Calculated properties

PBEsol + Landauer transport predicts that the Al-terminated θ-CuAl2(110) / 7 atomic planes of N-terminated rock-salt TiN(111) / Al-terminated θ-CuAl2(110) junction (stack listed bottom to top, 7:19:7 surface unit cells, maximum strain 1.8%, twist between close-packed rows of successive crystals 10° then 10°) (remark: the same calculation in r2SCAN missed its lab check on sharp joins of pure metals; an idealized interface; may not be converged; a layer is distorted or partly rebuilt; a lower structure may exist) has an ASR (area-specific resistance) of 5.53 fΩ m², an average electron reflection coefficient of 83.7 % and a ballistic Landauer conductance per unit area of 0.1514 ×10¹⁵ S/m².
scalar-relativistic ωB97M-V predicts that an isolated pair of neutral Sb and Lu atoms (lowest electronic state found, relative to the separate atoms) (remark: not checked against measurements) has an interaction energy at a separation of 1.5 Å of 35.41 eV, an interaction energy at a separation of 1.6 Å of 23.43 eV, an interaction energy at a separation of 1.8 Å of 9.718 eV, an interaction energy at a separation of 2 Å of 3.002 eV, an interaction energy at a separation of 2.2 Å of -0.225 eV and an interaction energy at a separation of 2.4 Å of -1.530 eV.